Calculated properties

| Crystal | Space group | System | Functional | Total spin moment per cell [μ_B] | Maximum atom-resolved spin moment [μ_B] |
|---|---|---|---|---|---|
| Bi2Se3O10 | C2/c, #15 | Ge substitutional on Se (4-fold site), 1 out of 6 | PBEsol | 2 | 0.245 |